Relaxed structures from a DFT study of interstitial Cu at the P core of the 30° Shockley partial in GaP (F-43m)

They can include metastable forms and reference structures, such as a clean host or a free molecule. Learned potentials proposed many of the starting structures, and made any amorphous part.

The defect in the dipole's cell (CuGa288P288, charge +1), relaxed in r2SCAN:
577
Lattice="20.6184 -18.908 0.9328 19.5518 18.908 -0.8187 0 0 15.4207" pbc="T T T"
P 12.015 9.047 -0.344
Ga 27.621 9.745 -0.273
P 16.534 5.898 -0.174
Ga 25.437 6.655 -0.197
P 18.737 9.032 -0.156
P 25.398 9.02 -0.201
Ga 14.26 9.825 -0.223
Ga 20.963 9.811 -0.151
P 14.285 12.19 -0.198
P 21.069 2.74 -0.067
Ga 16.603 3.542 -0.11
Ga 23.287 3.523 -0.092
P 23.218 5.883 -0.145
Ga 18.765 6.673 -0.143
P 20.961 12.173 -0.117
Ga 16.525 12.971 -0.126
Ga 23.175 12.956 -0.147
P 23.193 15.315 -0.069
Ga 21.182 0.382 0.045
P 16.589 15.331 -0.042
Ga 18.827 16.135 -0.016
P 12.474 -0.424 0.139
Ga 14.639 0.405 0.052
Ga 25.829 -2.748 0.23
Ga 12.55 -2.777 0.276
P 28.169 -6.671 0.388
Ga 10.363 -6.093 0.442
P 30.426 -3.45 0.388
Ga 30.408 -5.835 0.48
P 10.375 -3.74 0.455
P 8.069 -6.785 0.56
Cu 8.081 -4.439 0.665
Ga 5.815 -2.749 0.703
Ga 32.693 -2.702 0.826
P 5.905 -0.39 0.825
Ga 3.747 0.435 0.931
P 39.642 -0.406 1.061
Ga 37.436 0.397 1.118
P 32.869 -0.356 1.229
P 4.056 2.778 1.156
Ga 6.326 3.548 1.22
P 6.384 5.907 1.319
Ga 33.165 3.6 1.441
P 33.202 5.95 1.477
Ga 8.639 6.666 1.5
P 9.219 -0.583 1.614
P 10.987 2.705 1.626
P 30.954 2.884 1.609
Ga 28.761 6.713 1.612
P 28.751 9.066 1.643
Ga 10.894 9.862 1.559
Ga 13.218 3.537 1.734
P 13.162 5.896 1.659
P 26.559 5.897 1.723
Ga 15.402 6.68 1.739
P 15.385 9.041 1.717
Ga 24.293 9.798 1.742
P 17.724 2.747 1.841
P 24.405 2.744 1.839
Ga 26.615 3.532 1.776
P 19.882 5.886 1.793
Ga 22.106 6.664 1.784
P 22.074 9.025 1.773
Ga 17.62 9.82 1.77
P 17.634 12.182 1.804
P 24.271 12.16 1.765
Ga 19.861 12.969 1.823
P 28.888 -0.393 1.883
Ga 24.536 0.384 1.937
Ga 19.95 3.528 1.85
P 19.912 15.331 1.904
Ga 22.13 16.138 1.889
P 15.652 -0.398 2.033
P 22.323 -0.405 1.973
Ga 11.316 0.389 2
Ga 17.866 0.393 1.991
P 18.01 -16.143 2.121
Ga 20.231 -15.343 2.089
P 20.235 -3.544 2.107
Ga 15.788 -2.755 2.133
Ga 22.46 -2.762 2.109
P 20.296 -12.982 2.164
Ga 15.865 -12.184 2.221
Ga 22.526 -12.195 2.175
P 15.869 -9.827 2.245
P 22.55 -9.834 2.202
Ga 24.786 -9.052 2.246
Ga 18.091 -9.045 2.202
P 18.069 -6.686 2.187
P 24.779 -6.69 2.219
Ga 20.293 -5.903 2.171
P 13.577 -3.562 2.227
P 26.974 -3.537 2.199
Ga 29.206 -2.711 2.239
Ga 30.941 0.625 2.241
Ga 13.623 -5.925 2.262
Ga 27.015 -5.898 2.289
P 29.279 -9.863 2.392
Ga 11.428 -9.086 2.371
P 11.412 -6.731 2.407
P 31.533 -6.667 2.443
Ga 9.222 -2.829 2.362
Ga 6.922 -5.993 2.557
P 6.954 -3.588 2.595
Ga 7.211 0.403 2.637
Ga 33.785 -5.911 2.652
P 33.838 -3.549 2.735
Ga 36.101 -2.777 2.827
P 2.73 -0.404 2.864
Ga 0.528 0.407 2.919
P 36.339 -0.418 3.029
Ga 34.145 0.361 3.125
P 7.499 2.715 3.136
P 34.249 2.752 3.326
Ga 32.099 6.715 3.425
Ga 9.782 3.452 3.481
Ga 29.886 3.69 3.548
P 9.774 5.838 3.46
P 29.86 6.015 3.541
P 12.015 9.045 3.513
Ga 12.014 6.667 3.562
Ga 14.257 9.829 3.634
Ga 27.628 9.821 3.583
P 14.352 2.745 3.703
P 27.727 2.754 3.697
Ga 16.591 3.531 3.749
P 16.528 5.89 3.682
P 23.228 5.887 3.709
Ga 18.761 6.67 3.713
Ga 25.445 6.673 3.657
P 18.738 9.031 3.699
P 25.414 9.035 3.656
Ga 20.965 9.814 3.706
P 14.277 12.195 3.66
P 20.973 12.178 3.738
Ga 16.518 12.971 3.734
Ga 23.193 12.965 3.719
Ga 27.802 0.369 3.827
P 21.075 2.743 3.786
Ga 23.29 3.526 3.762
P 16.573 15.332 3.824
P 23.243 15.332 3.784
Ga 18.807 16.133 3.845
P 19.005 -0.402 3.91
P 25.605 -0.407 3.904
Ga 14.481 0.397 3.932
Ga 21.213 0.386 3.891
P 21.331 -16.136 4.012
Ga 23.566 -15.335 4.024
Ga 19.119 -2.759 4.025
P 12.234 -0.413 4.041
Ga 16.903 -15.349 4.066
P 16.962 -12.984 4.133
P 23.64 -12.977 4.106
Ga 19.183 -12.195 4.1
P 19.199 -9.833 4.127
Ga 21.428 -9.048 4.126
P 21.411 -6.689 4.108
Ga 16.959 -5.907 4.116
Ga 23.644 -5.909 4.132
P 23.588 -3.55 4.06
P 16.904 -3.549 4.057
Ga 12.454 -2.763 4.143
Ga 25.818 -2.758 4.093
Ga 25.882 -12.197 4.17
P 25.916 -9.832 4.187
Ga 14.763 -9.054 4.184
P 14.742 -6.697 4.175
P 28.172 -6.667 4.242
P 30.441 -3.446 4.239
P 12.549 -9.848 4.269
Ga 28.16 -9.044 4.293
Ga 10.267 -5.907 4.318
Ga 30.413 -5.833 4.333
P 10.235 -3.515 4.346
P 8.07 -6.726 4.437
Ga 5.898 -2.76 4.603
P 6.183 -0.408 4.64
Ga 32.73 -2.734 4.669
Ga 31.009 0.621 4.723
Ga 3.929 0.407 4.756
P 39.578 -0.407 4.934
Ga 37.376 0.399 5.003
P 4.087 2.765 5.002
P 33.061 -0.414 5.073
Ga 6.344 3.537 5.063
P 6.394 5.901 5.163
Ga 33.186 3.606 5.276
P 33.209 5.955 5.333
Ga 8.643 6.666 5.349
P 30.99 2.868 5.426
Ga 10.894 9.864 5.413
P 10.944 2.677 5.506
P 13.15 5.878 5.519
Ga 28.754 6.729 5.491
P 28.743 9.076 5.497
Ga 13.197 3.511 5.599
Ga 26.606 3.538 5.612
P 19.885 5.887 5.646
P 26.555 5.902 5.578
Ga 15.394 6.67 5.594
Ga 22.109 6.665 5.636
P 15.382 9.033 5.57
P 22.076 9.025 5.628
Ga 17.618 9.815 5.624
Ga 24.294 9.801 5.594
P 24.286 12.16 5.628
P 29.065 -0.343 5.728
P 17.73 2.747 5.692
P 24.399 2.744 5.696
Ga 19.953 3.529 5.703
P 17.636 12.177 5.655
Ga 19.864 12.968 5.674
P 19.919 15.33 5.749
Ga 22.139 16.14 5.733
P 15.674 -0.404 5.83
P 22.301 -0.407 5.844
Ga 17.88 0.393 5.812
Ga 24.505 0.384 5.817
Ga 20.221 -15.34 5.948
P 17.996 -16.141 5.98
P 20.291 -12.98 6.021
Ga 22.521 -12.188 6.032
P 18.067 -6.685 6.047
Ga 20.291 -5.904 6.03
P 13.581 -3.566 6.045
P 20.231 -3.546 5.968
Ga 15.787 -2.76 5.973
Ga 22.455 -2.763 5.968
Ga 11.179 0.373 6.046
Ga 15.87 -12.181 6.076
P 15.871 -9.824 6.105
P 22.55 -9.828 6.057
Ga 18.091 -9.044 6.061
Ga 24.788 -9.045 6.103
P 24.786 -6.682 6.074
Ga 13.622 -5.925 6.102
Ga 27.025 -5.885 6.143
P 26.996 -3.519 6.051
Ga 29.234 -2.679 6.087
P 29.281 -9.863 6.245
Ga 11.421 -9.084 6.194
P 11.411 -6.732 6.191
P 31.53 -6.665 6.3
Ga 6.944 -5.977 6.385
Ga 9.158 -2.877 6.387
Ga 33.78 -5.908 6.517
P 6.955 -3.628 6.471
P 33.826 -3.545 6.614
Ga 36.085 -2.765 6.695
P 2.762 -0.399 6.655
Ga 0.555 0.407 6.727
Ga 7.083 0.42 6.694
P 36.268 -0.402 6.926
Ga 34.057 0.42 7.048
P 7.461 2.744 7.014
P 9.156 -0.588 7.063
P 34.236 2.784 7.192
Ga 9.757 3.471 7.348
P 9.766 5.851 7.317
Ga 32.09 6.722 7.278
Ga 29.894 3.586 7.382
P 29.874 5.947 7.385
Ga 12.01 6.67 7.417
P 12.015 9.047 7.367
Ga 27.619 9.822 7.434
P 27.709 2.771 7.542
P 16.534 5.897 7.536
Ga 25.439 6.665 7.514
P 25.41 9.025 7.51
Ga 14.26 9.825 7.487
P 14.285 12.19 7.513
Ga 27.88 0.417 7.62
P 14.374 2.744 7.556
P 21.07 2.741 7.644
Ga 16.601 3.541 7.6
Ga 23.287 3.525 7.619
P 23.222 5.885 7.565
Ga 18.765 6.674 7.567
P 18.738 9.033 7.554
Ga 20.964 9.812 7.56
P 20.965 12.174 7.594
Ga 16.525 12.971 7.585
Ga 23.182 12.958 7.567
P 23.209 15.319 7.641
P 25.666 -0.395 7.73
P 16.59 15.331 7.669
Ga 18.828 16.135 7.695
P 18.966 -0.4 7.773
Ga 14.631 0.401 7.762
Ga 21.182 0.383 7.755
P 21.339 -16.137 7.857
Ga 16.902 -15.345 7.928
Ga 23.575 -15.338 7.868
P 16.888 -3.543 7.913
P 23.597 -3.544 7.912
Ga 19.106 -2.757 7.882
Ga 25.829 -2.748 7.94
P 12.474 -0.439 7.85
P 16.962 -12.981 7.991
P 23.643 -12.98 7.953
Ga 19.183 -12.194 7.958
Ga 25.887 -12.206 8.018
P 19.203 -9.832 7.983
P 25.917 -9.838 8.04
Ga 14.75 -9.05 8.039
Ga 21.43 -9.047 7.983
P 14.726 -6.691 8.031
P 21.417 -6.687 7.963
Ga 16.946 -5.903 7.972
Ga 23.649 -5.904 7.986
Ga 12.499 -2.803 7.987
P 12.528 -9.827 8.122
Ga 28.159 -9.048 8.147
P 28.169 -6.67 8.098
P 30.426 -3.45 8.099
Ga 10.316 -6.06 8.159
Ga 30.408 -5.835 8.191
P 10.351 -3.744 8.167
P 8.071 -6.742 8.279
Ga 5.856 -2.783 8.407
Ga 32.693 -2.702 8.537
P 5.904 -0.409 8.537
Ga 3.755 0.43 8.642
P 39.642 -0.406 8.772
Ga 37.437 0.397 8.829
P 32.869 -0.356 8.939
P 4.058 2.776 8.867
Ga 6.326 3.549 8.931
P 6.384 5.908 9.03
Ga 33.165 3.6 9.151
P 33.202 5.95 9.186
Ga 8.639 6.666 9.21
P 9.217 -0.596 9.326
P 10.987 2.701 9.335
P 30.954 2.884 9.319
Ga 28.759 6.721 9.319
P 28.745 9.07 9.339
Ga 10.894 9.862 9.269
Ga 13.216 3.535 9.443
P 13.162 5.895 9.369
P 26.559 5.897 9.432
Ga 15.402 6.679 9.449
P 15.385 9.04 9.428
Ga 24.296 9.805 9.444
P 24.406 2.744 9.549
Ga 26.615 3.533 9.486
P 19.883 5.887 9.503
Ga 22.107 6.666 9.493
P 22.077 9.027 9.483
Ga 17.62 9.82 9.479
P 17.634 12.182 9.514
P 24.292 12.165 9.474
Ga 19.861 12.969 9.53
P 28.888 -0.393 9.593
Ga 24.536 0.384 9.647
P 17.724 2.747 9.551
Ga 19.95 3.529 9.56
P 19.915 15.33 9.615
Ga 22.136 16.134 9.594
P 15.652 -0.399 9.742
P 22.323 -0.405 9.683
Ga 11.309 0.381 9.702
Ga 17.865 0.393 9.701
P 18.01 -16.143 9.831
Ga 20.231 -15.343 9.8
P 20.235 -3.544 9.817
Ga 15.784 -2.756 9.841
Ga 22.46 -2.762 9.82
P 20.296 -12.982 9.875
Ga 15.864 -12.184 9.931
Ga 22.526 -12.195 9.886
P 22.55 -9.834 9.913
Ga 18.09 -9.045 9.913
P 18.069 -6.686 9.896
P 24.778 -6.69 9.93
Ga 20.293 -5.903 9.881
P 13.578 -3.561 9.929
P 26.974 -3.537 9.909
Ga 29.206 -2.711 9.95
P 15.869 -9.827 9.954
Ga 24.786 -9.052 9.956
Ga 13.618 -5.921 9.971
Ga 27.015 -5.898 9.999
Ga 9.193 -2.882 10.011
Ga 30.941 0.625 9.951
P 29.279 -9.863 10.102
Ga 11.42 -9.081 10.079
P 11.409 -6.728 10.103
P 31.533 -6.667 10.153
Ga 6.95 -5.966 10.213
P 6.98 -3.612 10.272
Ga 7.217 0.4 10.337
Ga 33.784 -5.911 10.363
P 33.838 -3.549 10.446
Ga 36.101 -2.777 10.537
P 2.731 -0.406 10.573
Ga 0.53 0.406 10.63
P 36.339 -0.418 10.739
Ga 34.145 0.361 10.836
P 7.499 2.714 10.845
P 34.249 2.752 11.036
Ga 32.099 6.714 11.133
Ga 9.779 3.452 11.186
P 9.774 5.838 11.17
P 29.859 6.015 11.247
P 12.015 9.045 11.223
Ga 29.886 3.69 11.258
Ga 12.014 6.667 11.271
Ga 14.257 9.829 11.343
Ga 27.629 9.82 11.28
P 14.352 2.744 11.412
P 27.727 2.754 11.407
P 16.528 5.89 11.392
P 23.228 5.887 11.418
Ga 18.761 6.67 11.423
Ga 25.445 6.673 11.364
P 18.739 9.032 11.409
P 25.414 9.034 11.361
Ga 20.965 9.814 11.413
P 14.277 12.195 11.371
P 20.974 12.179 11.446
Ga 16.518 12.971 11.444
Ga 23.194 12.965 11.412
Ga 27.802 0.369 11.537
P 21.075 2.743 11.496
Ga 16.591 3.531 11.459
Ga 23.29 3.526 11.471
P 16.573 15.332 11.534
P 23.249 15.332 11.494
P 19.005 -0.402 11.62
P 25.605 -0.407 11.614
Ga 14.482 0.396 11.639
Ga 21.213 0.386 11.601
Ga 18.808 16.133 11.553
P 21.331 -16.137 11.722
Ga 23.568 -15.336 11.733
Ga 19.119 -2.759 11.736
P 12.235 -0.414 11.745
Ga 16.903 -15.349 11.776
P 16.962 -12.984 11.843
P 23.64 -12.978 11.816
Ga 19.183 -12.195 11.81
P 19.199 -9.833 11.837
Ga 21.427 -9.048 11.836
P 21.411 -6.689 11.818
Ga 16.959 -5.907 11.825
Ga 23.644 -5.909 11.843
P 23.588 -3.55 11.77
P 16.904 -3.549 11.765
Ga 12.451 -2.764 11.84
Ga 25.818 -2.758 11.803
Ga 25.882 -12.196 11.88
P 25.916 -9.831 11.897
Ga 14.763 -9.054 11.893
P 14.743 -6.698 11.881
P 30.441 -3.445 11.949
P 12.549 -9.849 11.973
Ga 28.16 -9.044 12.003
P 28.172 -6.667 11.953
Ga 10.267 -5.907 12.014
Ga 30.413 -5.833 12.044
P 10.233 -3.516 12.021
P 8.07 -6.729 12.118
Ga 5.908 -2.766 12.207
P 6.188 -0.413 12.342
Ga 32.73 -2.734 12.379
Ga 31.009 0.622 12.433
Ga 3.933 0.404 12.462
P 39.578 -0.407 12.644
Ga 37.376 0.399 12.713
P 4.089 2.763 12.712
P 33.06 -0.413 12.783
Ga 6.344 3.538 12.769
P 6.394 5.901 12.873
Ga 33.186 3.605 12.987
P 33.209 5.954 13.043
P 30.989 2.868 13.135
Ga 8.643 6.666 13.058
Ga 10.894 9.864 13.123
P 10.944 2.679 13.214
P 13.15 5.878 13.229
Ga 28.755 6.722 13.198
P 28.746 9.073 13.195
Ga 13.198 3.512 13.307
Ga 26.606 3.536 13.322
P 26.554 5.9 13.287
Ga 15.394 6.67 13.304
Ga 22.108 6.663 13.345
P 15.382 9.033 13.281
P 22.073 9.023 13.337
Ga 17.619 9.815 13.333
Ga 24.291 9.794 13.296
P 24.27 12.154 13.335
P 29.065 -0.343 13.438
P 17.73 2.747 13.402
P 24.398 2.744 13.406
Ga 19.953 3.528 13.413
P 19.884 5.886 13.356
P 17.636 12.177 13.365
Ga 19.863 12.968 13.38
Ga 22.139 16.142 13.434
P 15.674 -0.403 13.539
Ga 17.881 0.393 13.522
Ga 24.505 0.384 13.528
P 19.919 15.331 13.458
P 22.301 -0.408 13.554
P 17.996 -16.141 13.691
Ga 20.221 -15.34 13.658
P 20.291 -12.98 13.731
Ga 22.521 -12.188 13.742
Ga 20.292 -5.904 13.74
P 13.58 -3.568 13.747
P 20.231 -3.546 13.678
Ga 15.79 -2.76 13.681
Ga 22.455 -2.763 13.679
Ga 11.184 0.376 13.745
Ga 15.87 -12.182 13.786
P 15.871 -9.825 13.814
P 22.55 -9.828 13.768
Ga 18.092 -9.044 13.771
Ga 24.788 -9.045 13.813
P 18.067 -6.686 13.757
P 24.786 -6.682 13.785
Ga 13.63 -5.928 13.81
P 26.996 -3.519 13.761
Ga 29.234 -2.679 13.798
Ga 11.428 -9.091 13.901
P 11.419 -6.739 13.881
Ga 27.025 -5.885 13.853
P 29.281 -9.863 13.955
P 31.53 -6.665 14.01
Ga 6.925 -6.011 14.043
Ga 9.182 -2.854 14.048
Ga 33.78 -5.908 14.228
P 6.936 -3.616 14.151
P 33.825 -3.545 14.324
Ga 36.085 -2.765 14.404
P 2.763 -0.398 14.363
Ga 0.555 0.407 14.436
Ga 7.082 0.42 14.393
P 36.268 -0.402 14.636
P 7.462 2.744 14.722
P 9.157 -0.586 14.772
Ga 34.056 0.42 14.758
P 34.236 2.785 14.903
P 9.766 5.851 15.028
Ga 32.091 6.72 14.988
Ga 9.758 3.472 15.057
Ga 29.894 3.585 15.093
P 29.875 5.946 15.095
Ga 12.011 6.671 15.127
Ga 27.88 0.416 15.33
P 14.375 2.747 15.266
P 27.709 2.77 15.252
P 25.666 -0.395 15.441
P 18.966 -0.4 15.483
P 21.339 -16.137 15.567
Ga 16.902 -15.345 15.638
Ga 23.575 -15.338 15.576
P 16.887 -3.544 15.623
P 23.598 -3.544 15.623
Ga 19.106 -2.757 15.592
P 16.962 -12.982 15.701
P 23.643 -12.98 15.662
Ga 19.183 -12.194 15.668
Ga 25.887 -12.206 15.728
P 19.203 -9.832 15.694
Ga 14.754 -9.052 15.75
Ga 21.43 -9.047 15.693
P 14.727 -6.692 15.742
P 21.417 -6.687 15.673
Ga 16.949 -5.904 15.683
Ga 23.649 -5.903 15.697
P 12.531 -9.829 15.832
P 25.917 -9.838 15.75
Ga 28.159 -9.048 15.857
